Computed values

[ωB97M-V/SMD//B3LYP-D4] TS2 for Si–Ge cleavage in Si(GeH3)2F-GeH3 (SiGe cluster model) by F⁻ in water, 3 further explicit waters, etchant at 1 mol/L, associative path; at this point: Si-Ge breaks: Si-Ge Wiberg bond order (bond to the leaving group) = 0.25, intrinsic atomic orbital charge on the central Si = 1.13 e, intrinsic atomic orbital charge on the leaving Ge = -0.32 e
[ωB97M-V/SMD//B3LYP-D4] intermediate in the aqueous oxidation of the Si-Ge bond of Si(GeH3)2F-GeH3 (a cluster model of SiGe) by HO2⁻, 3 further explicit waters, etchant at 1 mol/L, multistep oxidation; at this point: adduct: Si-Ge Wiberg bond order (bond to the leaving group) = 0.93, intrinsic atomic orbital charge on the central Si = 0.74 e, intrinsic atomic orbital charge on the leaving Ge = 0.18 e, Si-O Wiberg bond order (new bond) = 0.45
[ωB97M-V/SMD//B3LYP-D4] first intermediate in the aqueous cleavage of the Si-Ge bond of Si(GeH3)F2-GeH3 (a cluster model of SiGe) by water, 3 further explicit waters, in pure water, associative path; at this point: adduct: Si-Ge Wiberg bond order (bond to the leaving group) = 0.90, intrinsic atomic orbital charge on the central Si = 1.25 e, intrinsic atomic orbital charge on the leaving Ge = 0.15 e, Si-O Wiberg bond order (new bond) = 0.65
[ωB97M-V/SMD//B3LYP-D4] second transition state in the aqueous oxidation of the Si-Ge bond of SiH3-GeH3 (a cluster model of SiGe) by H2O2, 3 further explicit waters, etchant at 1 mol/L, multistep oxidation; at this point: Ge-O forms, Si-Ge breaks, O-O breaks and H transfer: Si-Ge Wiberg bond order (bond to the leaving group) = 0.72, intrinsic atomic orbital charge on the central Si = 0.68 e, intrinsic atomic orbital charge on the leaving Ge = 0.15 e
[ωB97M-V/SMD//B3LYP-D4] the intermediate in the aqueous oxidation of the Si-Ge bond of SiH(GeH3)F-GeH3 (a cluster model of SiGe) by peracetic acid, 3 further explicit waters, etchant at 1 mol/L, multistep oxidation; at this point: adduct: Si-Ge Wiberg bond order (bond to the leaving group) = 0.92, intrinsic atomic orbital charge on the central Si = 0.83 e, intrinsic atomic orbital charge on the leaving Ge = 0.18 e, Si-O Wiberg bond order (new bond) = 0.35
[ωB97M-V/SMD//B3LYP-D4] second transition state in the aqueous oxidation of the Si-Ge bond of Si(OSiH3)2(GeH3)-GeH3 (a cluster model of SiGe under its native oxide) by H2O2, 3 further explicit waters, etchant at 1 mol/L, multistep oxidation; at this point: Ge-O forms, Si-Ge breaks, O-O breaks and 2 H transfers: Si-Ge Wiberg bond order (bond to the leaving group) = 0.64, intrinsic atomic orbital charge on the central Si = 1.26 e, intrinsic atomic orbital charge on the leaving Ge = 0.07 e
[ωB97M-V/SMD//B3LYP-D4] the second transition state in the aqueous oxidation of the Si-Ge bond of Si(GeH3)F2-GeH3 (a cluster model of SiGe) by H2O2, 3 further explicit waters, etchant at 1 mol/L, multistep oxidation; at this point: Ge-O forms, Si-Ge breaks, O-O breaks and 2 H transfers: Si-Ge Wiberg bond order (bond to the leaving group) = 0.65, intrinsic atomic orbital charge on the central Si = 1.38 e, intrinsic atomic orbital charge on the leaving Ge = 0.09 e
[ωB97M-V/SMD//B3LYP-D4] TS3 structure on the Si–Ge cleavage pathway of SiH(GeH3)(SiH3)-GeH3 (a molecular model of SiGe) reacting with HF in water, 3 further explicit waters, etchant at 1 mol/L, associative path; at this point: H transfer: Si-Ge Wiberg bond order (bond to the leaving group) = 0.04, intrinsic atomic orbital charge on the central Si = 0.73 e, intrinsic atomic orbital charge on the leaving Ge = -0.12 e
[ωB97M-V/SMD//B3LYP-D4] the first intermediate in the aqueous cleavage of the Si-Ge bond of SiH(OH)2-GeH3 (a cluster model of SiGe) by HF, 3 further explicit waters, etchant at 1 mol/L, associative path; at this point: adduct: Si-Ge Wiberg bond order (bond to the leaving group) = 0.88, intrinsic atomic orbital charge on the central Si = 1.33 e, intrinsic atomic orbital charge on the leaving Ge = 0.11 e, Si-F Wiberg bond order (new bond) = 0.43
[ωB97M-V/SMD//B3LYP-D4] second transition state in the aqueous oxidation of the Si-Ge bond of SiH2(OH)-Ge(GeH3)3 (a cluster model of SiGe) by H2O2, 3 further explicit waters, etchant at 1 mol/L, multistep oxidation; at this point: 2 H transfers: Si-Ge Wiberg bond order (bond to the leaving group) = 0.84, intrinsic atomic orbital charge on the central Si = 0.94 e, intrinsic atomic orbital charge on the leaving Ge = -0.20 e
[ωB97M-V/SMD//B3LYP-D4] first intermediate species in the splitting of the Si–Ge linkage of SiH2(OH)–Ge(GeH3)3 (a molecular cluster model of SiGe) by HF attack in water, 3 further explicit waters, etchant at 1 mol/L, associative path; at this point: adduct: Si-Ge Wiberg bond order (bond to the leaving group) = 0.88, intrinsic atomic orbital charge on the central Si = 0.98 e, intrinsic atomic orbital charge on the leaving Ge = -0.19 e, Si-F Wiberg bond order (new bond) = 0.36
[ωB97M-V/SMD//B3LYP-D4] the first transition state in the aqueous cleavage of the Si-Ge bond of SiH2(GeH3)-GeH3 (a cluster model of SiGe) by water (helped by HF), 3 further explicit waters, etchant at 1 mol/L, direct path with no adduct; at this point: Si-O forms, Si-Ge breaks and H transfer: Si-Ge Wiberg bond order (bond to the leaving group) = 0.43, intrinsic atomic orbital charge on the central Si = 0.70 e, intrinsic atomic orbital charge on the leaving Ge = -0.23 e, Si-O Wiberg bond order (forming bond) = 0.50